Computed values

With HSE06, we obtain for substitutional N on the O site near the a-SiO$_2$/a-InGaZnO$_4$ interface, model 2 (1.5 Å into the a-InGaZnO$_4$ from interface 1) (remark: one site in one model; an unsure charge correction; this method missed its lab check) an ε(+3/+1) − E$_{VBM}$, a-InGaZnO$_4$ of 1.07 eV. Calculations on an In atom (bonded to 5 O at 2.11 to 2.18 Å) in amorphous InGaZnO4 (cooled at 3 K/ps) (defect-free, quenched sample 3) with r2SCAN with semicore states (remark: such values missed their lab check, which had only other elements; a learned potential made the glass) yield a C_Q(¹¹⁵In) of 124 MHz. With r2SCAN ΔSCF on r2SCAN+rVV10 geometries, we obtain for a C atom (in C5H8O2; bonded to O and 2 C, and to Si of the surface) of reacted acetylacetone (enol) (inserted into a surface Si-Si bond) on (2×1)-reconstructed Si(100) surface with one Si–OH and one Si–H per dimer, all Si–OH on the same side of the row (coverage 0.85 × 10¹⁴ cm⁻²) (remark: other products may be lower) an E$_B$(C 1s) (adsorbate-free surface E$_{vac}$ = 0, calibrated to one experimental line) of 290.60 eV. Calculations on the band of the rock of NH2 bonded to N (mixed with the bend of NH bonded to Mo and N; one mode per cell) at the reacting site after the step N-MoF5* + N2H4 → N-MoF4(NHNH2)* + HF (earlier: MoF6 binds at N-H and loses F as HF; one surface proton had also moved) on β-Si$_3$N$_4$(0001) (NH$_2$: 6.0 nm⁻², NH: 6.0 nm⁻²) (lateral cell size 1.5 nm²) with r2SCAN+rVV10 (remark: the product may have lower forms) yield a contrib. of named motion to band of 50 %. Calculations on a B atom (in B2H5; bonded to 4 H and B) of the adsorbed product of the step O-H* + B2H6 → O-B2H5* + H2 on hydroxylated α-cristobalite SiO$_2$(101) (single silanols, 4.9 OH/nm²) (coverage 0.61 × 10¹⁴ cm⁻²) with r2SCAN on r2SCAN+rVV10 geometries (remark: the product may have lower forms) yield a Q$_{Bader}$ of B (ground state) of 1.80 e, an atoms-in-molecules (AIM) charge on B with the core vacancy present and its charge counted of -0.14 e and a ΔN$_{Bader}$ of the adsorbate (core-hole state minus ground state, overestimates charge transfer) of 0.15. With TASK, we obtain for an O vacancy with added 2 H near the interface of amorphous HfO2 on amorphous InGaZn4O7 (0.9 Å into the amorphous InGaZn4O7 from interface 2) (remark: one site in one model; one charge is only metastable; a nearby site is lower; a lower state of another sort isn't counted; includes a wider rearrangement of the stack; the same calculation in HSE06 missed its lab check) an ε(+2/+1) − E$_{VBM}$, a-InGaZn$_4$O$_7$ of 4.35 eV. Calculations on Sn replacing In, plus added H, near the interface of an amorphous Al$_2$O$_3$ layer on amorphous In$_3$GaZn$_2$O$_8$ (2.4 Å into the a-In$_3$GaZn$_2$O$_8$ from interface 1) with HISS (remark: one site in one model; not checked against measurements) yield a passivation reaction energy referenced to H$_2$ molecules, with the Fermi level at mid-gap of amorphous In$_3$GaZn$_2$O$_8$ (negative = exothermic) of -1.95 eV. Calculations on an O atom (bonded to 3 Ga; 3.48 Å from the defect) at an O vacancy holding two H (charge 0; as two H on metals; the missing O was bonded to 3 Ga; nearest metals Ga at 1.8 Å, Ga at 1.8 Å, Ga at 2.5 Å, Ga at 3.1 Å and Ga at 3.5 Å) in Ga$_2$O$_3$ (amorphous) with HSE06 on r2SCAN geometries (remark: such values missed their lab check; a learned potential made the glass) yield an oxygen-17 quadrupolar coupling C_Q of 6.20 MHz. Calculations on Al(CH$_3$)$_2$I adsorbate on Al$_3$Ta(110), Al-terminated with optB88-vdW//rev-vdW-DF2 (remark: the same calculation in rev-vdW-DF2 missed its lab check; some starts fell apart, so it may be short-lived) yield a ΔE$_{ads}$ (negative for stable adsorption) of -1.58 eV and a formation energy taking Al(s), CH$_4$(g), HI(g) and H$_2$(g) as the reference states of -1.51 eV. Calculations on MnP-type SnPd (relaxed using the r2SCAN functional, b the shortest axis and c the longest) with HSE06 yield a v$_F$ (Fermi-surface average) of 11.0 ×10⁵ m/s. With LAK with a full core hole on r2SCAN geometries, we obtain for an O atom (neighbours Zn at 1.88 Å (which has 4 O), Zn at 1.91 Å (4 O), In at 2.14 Å (6 O)) in amorphous In-Ga-Zn-O (In:Ga:Zn = 3:1:2) (undefected host, quenched structure no. 2, broadening width 1 eV, energies corrected to reproduce the experimental peak in ZnO) (remark: not checked against measurements; a learned potential made the glass) an O K-edge XAS peak cross-section (1st of 3 peaks) of 1.08 Mb, an O K-edge XANES peak height (absolute cross section, 2nd of 3 peaks) of 0.56 Mb and a photoabsorption cross-section σ at the 3rd of 3 O K-edge peaks of 0.43 Mb. Calculations on the point defect H$_\text{As}$ in cubic GaAs (q = +2, H relaxed off-site, no electron–phonon scattering, defect density 1e20 cm⁻³) with PBEsol (partly with r2SCAN force constants) + T-matrix and Boltzmann transport (remark: the same calculation in r2SCAN missed its lab check on dopants that give free carriers; the defect's scattering is probably a little low; rough, as an atom is too loosely held to be harmonic) yield a mode-averaged phonon-defect scattering rate at 0.5 THz with only the interatomic force constants (IFCs) perturbed of 2.2 ns⁻¹, a mode-averaged phonon-defect scattering rate at 1 THz with only the interatomic force constants (IFCs) perturbed of 58 ns⁻¹, a mode-averaged phonon-defect scattering rate at 1.5 THz with only the interatomic force constants (IFCs) perturbed of 62 ns⁻¹, a mode-averaged phonon-defect scattering rate at 2 THz with only the interatomic force constants (IFCs) perturbed of 93 ns⁻¹, a mode-averaged phonon-defect scattering rate at 3 THz with only the interatomic force constants (IFCs) perturbed of 64 ns⁻¹ and a mode-averaged phonon-defect scattering rate at 4 THz with only the interatomic force constants (IFCs) perturbed of 24 ns⁻¹. Calculations on gaseous Ru(tBu-dad) (name: (1,4-di-tert-butyl-1,4-diazabutadiene)ruthenium) with binary-encounter-Bethe (BEB) theory on Hartree-Fock orbitals with an ωB97M-V threshold (remark: not checked against measurements; its ionization threshold is unsure; Hartree-Fock's electronic state may differ from DFT's; a ground state's spin is unsure) yield a maximum total electron ionization cross section σ$_{max}$ of 35.9 Å² and an electron impact energy at maximum σ$_{ion}$ of 74 eV. With LAK + Boltzmann transport with a constant relaxation time, we obtain for Sn$_2$Al$_2$Ba$_3$ (Immm) (r2SCAN-optimized geometry with lattice parameters a < b < c) (remark: the same calculation in r2SCAN missed its lab check on Hall coefficients for a constant mean free path; the mean Hall coefficient's sign depends on the scattering that is assumed; so anisotropic that a polycrystal's value can lie far from the mean) a low-field Hall coefficient R$_0$ for H ∥ a at T = 295 K of 32.1 ×10⁻¹⁰ m³/C, a low-field ordinary Hall constant at 295 K for a field applied along the b direction (positive if hole-like) of -14.8 ×10⁻¹⁰ m³/C, an ordinary part of the weak-field Hall coefficient at 295 K for H//c (R$_H$ < 0 if electron-like) of 8.65 ×10⁻¹⁰ m³/C and an ordinary Hall coefficient R$_0$ in the weak-field limit at 295 K, averaged over directions (negative for electron-like carriers) of 8.66 ×10⁻¹⁰ m³/C. With harmonic transition-state theory on rev-vdW-DF2, we obtain for SiH$_2$I$_2$* → SiH$_2$I* + I* on the Si-terminated tetragonal MoSi$_2$(112) surface (remark: this method missed its lab check on barriers) a log10 of the rate constant of the forward reaction in s⁻¹ at 200 °C of 10.6, a log10 of the rate constant of the forward reaction in s⁻¹ at 300 °C of 10.9, a log10 of the rate constant of the forward reaction in s⁻¹ at 400 °C of 11.1, a 300 °C reverse rate constant per site at unit coverages, log10(k/s⁻¹) of -0.9 and a log10 of the reaction probability per incident gas molecule at 300 °C of -0.8. Calculations on the reaction B-O + H2O → B-OH + H-O of one molecule with one B-O bond in borophosphosilicate glass with three B and two P to 14 Si (modelled as Si28B6P4O75) (at one 1.37 Å bond picked as typical, with the attacked B bonded to 3 O, and the leaving O to 1 B and 1 Si at an angle of 138° to the bond) with r2SCAN on r2SCAN+rVV10 geometries (remark: barely checked against measurements; the glass is a bond-switching model; probably about 0.2 eV too low, to judge by coupled cluster on molecules) yield a relative TS energy ΔE$_{TS}$ (w.r.t. the gas-phase reactant and guest-free glass) of 0.98 eV and a ΔE‡ relative to the molecule's lowest minimum beside the bond of 1.35 eV. Calculations on He interstitial migration in TaN (P$\bar{6}$m2) (along the fastest direction [001], He pressure of 1 bar, assuming a dilute solution and no compound formation) with PBEsol + harmonic transition-state theory on rescaled r2SCAN geometries and vibrations (remark: not checked against measurements) yield a log₁₀ of the permeability Φ (atoms m⁻¹ s⁻¹) at 100 °C of -65.3, a log₁₀ of the permeability Φ (atoms m⁻¹ s⁻¹) at 400 °C of -29.1 and a log₁₀ of the permeability Φ (atoms m⁻¹ s⁻¹) at 800 °C of -12.3. With LDA, we obtain for the anatase polymorph of TiO$_2$ ((001) film at +3% biaxial strain, space group P41212, the ideal anatase cell's axes a ≤ b) (remark: not checked against measurements) a lattice parameter a of 3.855 angstrom, a lattice constant b of 3.855 angstrom, a lattice constant c of 9.081 angstrom and a formula unit volume V$_{fu}$ of 33.73 Å^3. Calculations on the gas-phase reaction [TiEt4]2 → 2 TiEt4 with ωB97M(2)//PBE0-D3(BJ) (remark: not checked against measurements; the dimer is a loose pair) yield a dissociation enthalpy (T = 298 K) of 19.2 kJ/mol. Calculations on Ta in the Σ = 5 (210) symmetric tilt boundary of fcc Rh, tilt axis [001] (replacing Rh, 6.19 solute atoms per nm²) with PBEsol + Landauer transport (remark: the same calculation in r2SCAN missed its lab check on pure metals' clean boundaries; may not be converged) yield a solute-induced increase in specific grain boundary resistance of 0.487 fΩ m², an AR of 0.805 fΩ m², an average reflection probability R of 65.3 % and a Landauer conductance per unit area of 0.8118 ×10¹⁵ S/m². With HSE06 on r2SCAN+rVV10 geometries, we obtain for HfO$_2$, polar orthorhombic phase (Pca21) ((101) film at +1% in-plane biaxial strain, single-domain switching via the tetragonal structure) (remark: not checked against measurements) a ferroelectric switching barrier of 77.5 meV per formula unit. Calculations on CaAuBi (F-43m) (r2SCAN structure) with r2SCAN + spin-orbit coupling + Boltzmann transport with a constant mean free path (remark: not checked against measurements; without dispersion, so weakly bound layers or chains may lie too far apart) yield a transverse orbital magnetoresistance Δρ/ρ at Bλ = 100 T nm (averaged over three axes) of 3.1 %, a transverse orbital magnetoresistance Δρ/ρ at Bλ = 1000 T nm (averaged over three axes) of 140 %, a three-axis-averaged longitudinal orbital magnetoresistance at Bλ = 100 T·nm of 2.8 % and a three-axis-averaged longitudinal orbital magnetoresistance at Bλ = 1000 T·nm of 80 %. Calculations on the aqueous-phase reaction of Ga(OH)$_2$(OGa(OH)$_2$(H$_2$O))(H$_2$O) with NH$_2$OH to give Ga(OH)$_2$(ONH$_2$)(H$_2$O) and Ga(OH)$_3$(H$_2$O) (non-ionized species at 1 mol·L⁻¹ in pure water, solvent not modeled explicitly) with ωB97M-V/C-PCM//B3LYP-D4 (remark: checked against only a few measurements) yield a Δ$_r$G(25 °C) of 20.2 kJ/mol. Calculations on a Se vacancy at the coherent (111) twin boundary in ZnSe (F$\bar{4}$3m) (rotation twin, q = 0) with r2SCAN (remark: not checked against measurements) yield a ΔE$_{seg}$ (site adjacent to the fault plane, nearest position, negative = segregation favored) of -0.005 eV and a ΔE$_{seg}$ (most favorable site near the fault, negative = segregation favored) of -0.007 eV.